Simulation summary

crystal & space group & system & theory & remark & result \\
\hline
an extra Zr atom in amorphous Ti42Si8N50 & - & relaxed from the largest voids, mean over sites & r2SCAN & a learned potential made the glass & Bader charge of Zr (at rest) 1.97 e; Bader volume of Zr (at rest) 12.6 Å³; magnetic moment of Zr (at rest) 0 μB; distance from Zr to its nearest atom (at rest) 2.16 Å \\
Ag3Sn & Pmmn & D0a structure, axes b < c < a, in shear on (010) along [001], other stresses relaxed & RPBE & the same calculation in r2SCAN missed its lab check & ideal shear strength (first peak of the true stress) 1.68 GPa \\